compound; symmetry; system; functional; remark; top optical phonon [cm⁻¹]
GaAl3N3As; P3m1; -; r2SCAN; without LO-TO splitting; 724
Li2TlAsI6; R-3; +2% uniaxial strain along [0001], other dimensions held; PBEsol; without LO-TO splitting; 250
Y2NiAg; Amm2; +4.5% shear strain between [001] and [100]; MACE-MPA-0 (machine-learned potential); without LO-TO splitting; 167
Ga7P3As3Sb; R3m; -; PET-MAD-S 1.6 (machine-learned potential); without LO-TO splitting; 376